4H-SiC, Cd$_{\mathrm{C}}$ defect, 2b site, CN = 4 (Si), d$_{avg}$ = 1.88 Å; DD-RSH-CAM; d$_{NN}$(Cd–Si) at q = +1: 2.27 Å; Cd displacement from the ideal lattice site, charge state +1: 0.11 Å; d$_{NN}$(Cd–Si) at q = 0: 2.27 Å; Cd displacement from the ideal lattice site, charge state 0: 0.08 Å; d$_{NN}$(Cd–Si) at q = -1: 2.26 Å; Cd displacement from the ideal lattice site, charge state -1: 0.06 Å
GeSi$_3$ [P-4m2], Cd$_{\mathrm{Si}}$ defect, ordered alloy, 2g site coordinated by 2 Si and 2 Ge, mean distance 2.38 Å; HSE06 (remark: this charge state isn't settled); d$_{NN}$(Cd–Si) at q = +1: 2.48 Å; Cd displacement from the ideal lattice site, charge state +1: 0.12 Å